Within derived from HSE06, and from the study of self-trapping (r2SCAN+rVV10, with the carrier's self-interaction removed), with any spin-orbit correction, Sr3Ge2O7 in P21/c is found to have a computed energy gap, corrected for any spin-orbit coupling, minus the depth of the self-trapped hole (STH) state measured from the VBM of 3.25 eV.

Within derived from HSE06, and from the study of self-trapping (r2SCAN, with the carrier's self-interaction removed), with any spin-orbit correction, YScO3 in Pnma is found to have a computed energy gap, corrected for any spin-orbit coupling, minus the depth of the self-trapped hole (STH) state measured from the VBM of 4.49 eV.

trigonal barium calcium carbonate (BaCa(CO₃)₂) in P321 was studied in derived from HSE06, and from the study of self-trapping (r2SCAN, with the carrier's self-interaction removed), with any spin-orbit correction, where its computed energy gap, corrected for any spin-orbit coupling, minus the depth of the self-trapped hole (STH) state measured from the VBM equals 4.19 eV.

rhombohedral La₃BiO₆ in R3̄ was studied in derived from HSE06, and from the study of self-trapping (r2SCAN, with the carrier's self-interaction removed), with any spin-orbit correction, where its computed energy gap, corrected for any spin-orbit coupling, minus the depth of the self-trapped hole (STH) state measured from the VBM equals 1.56 eV.